DFT results

When a neutral arsenic antisite on the selenium site (As(Se)) in a sheet of AsSeCl (supercell of 36 atoms) is calculated with WC, the vacuum work function is 5.64 eV.